DFT-r2SCAN gives an O atom (bonded to 2 In and 2 Ga; 3.44 Å from the defect) at an O vacancy holding one H (charge -1; as H on metal; the missing O was bonded to 3 In and 1 Zn; nearest metals Zn at 1.7 Å, In at 2.0 Å, In at 2.3 Å, In at 2.3 Å and Zn at 3.0 Å) in InGaZnO₄ in the amorphous phase (remark: such values missed their lab check; a learned potential made the glass; it may ionize in a larger cell; metals trap two of the electrons, and in HSE06 such forms are almost never as stable as charge +1) a ¹⁷O NMR quadrupolar coupling parameter C_Q of 2.33 MHz and an electric field gradient asymmetry parameter of 0.87. r2SCAN+rVV10 gives a 5-atom Ti cluster on α-cristobalite SiO2(101) with 4.9 F per nm² (lowest heaped or upright form) a minimum intra-cluster Ti-Ti bond length of 2.48 angstrom, a shortest bond length to surface F of 2.04 angstrom, a net Bader charge of the cluster of 1.68 e, a net spin magnetisation of the cluster by Hirshfeld partitioning of 2.0 Bohr magnetons and a cluster–support adhesion energy, E_adh (gas-phase cluster fixed in the adsorbed geometry as reference, positive for binding) of 3.06 eV.